Computed values

Crystal	Symmetry	Theory	Remark	Highest Γ-point phonon frequency [cm^-1]
SnSi4	I-4m2	PET-OMat-S (machine-learned potential)	without LO-TO splitting	463